formula, space group, case, functional, result, experiment
MgAuAg3, C2/c, -, BEEF-vdW, DOS within ~0.4 eV of EF 0.272 states/eV per atom, -
monoclinic HfMg₂N₄Ti, P2/m, -, DD-r2SCANH, computed largest gap near EF 1.549 eV; computed energy of the lowest unoccupied state relative to the highest occupied state 1.549 eV, -
ZrPdGe, P21/m, "(010) surface, 5.9 Å film", v2-sregTM, DOS within ~0.2 eV of EF 0.631 states/eV per atom, -
ZnAl2Se4, Fd-3m, -, PBEsol, compression modulus 74 GPa, "ZnAl2Se4 (defect chalcopyrite, I-4): bulk modulus = 43.7 GPa (second-order Birch-Murnaghan fit, high-pressure X-ray diffraction)"